Simulation summary

Formula & Space group & Case & Functional & Remark & Result \\
\hline
Co & Fm-3m & free-standing 0.99 nm diameter [110] nanowire, 18 atoms per repeat & DFT (PBEsol) & this method missed its lab check on elements' work functions & electron work function 4.65 eV \\
Os$_2$Al$_3$ intermetallic & I4/mmm & isolated [100] nanowire with a diameter of 1.5 nm, made, 40 atoms per unit cell, composition Al$_{24}$Os$_{16}$ & PBEsol on rescaled r²SCAN geometries & this method missed its lab check on elements' work functions & electron work function 4.21 eV \\
ZrN(100) slab, initially bare, with H surface coverage of 2.4 atoms per square nanometre & - & 0.84 nm² supercell & RPBE//r²SCAN+rVV10 & - & E$_{vac}$ − E$_F$ 3.84 eV; change in work function from the unmodified surface 1.71 eV \\
PtAl$_2$ intermetallic & Fm$\bar{3}$m & isolated [110] nanowire with a diameter of 1.05 nm, made, 21 atoms per unit cell, composition Al$_{14}$Pt$_7$ & r2SCAN meta-GGA & this method missed its lab check on elements' work functions; partly reconstructed from the ideal cut & electron work function 4.27 eV \\
CoSi & P213 & free-standing 1.75 nm thick (100) film, 32 atomic layers, both faces Co/Si-terminated and cut 0.87 Å above the next Co/Si layer, with 5.2 N atoms/nm² adsorbed in an ordered layer on the top face & PBEsol on rescaled r²SCAN geometries & this method missed its lab check on elements' work functions & average work function of the top and bottom surfaces 4.86 eV \\
initially bare Al(100), after adsorbing 6.3 N per nm² & - & 1.27 nm² cell & r²SCAN+rVV10 & a rebuilt layer, which a real surface needn't reach; this method missed its lab check on level shifts & E$_{vac}$ − E$_F$ 3.86 eV; change in work function from the unmodified surface -0.56 eV \\
OsAl intermetallic & Pm$\bar{3}$m & freestanding 0.45-nm-thick (100)-oriented thin film, 3-layer slab, Al-terminated on both sides & r2SCAN meta-GGA & this method missed its lab check on elements' work functions; the relaxation wasn't fully converged; magnetic here, unlike the bulk, perhaps spuriously & electron work function 3.81 eV \\
Cu$_2$Al$_3$ intermetallic & P$\bar{3}$m1 & isolated [10$\bar{1}$0] nanowire with a diameter of 0.74 nm, made, 21 atoms per unit cell, composition Al$_{13}$Cu$_8$ & PBEsol on rescaled r²SCAN geometries & this method missed its lab check on elements' work functions; partly reconstructed from the ideal cut & electron work function 4.28 eV \\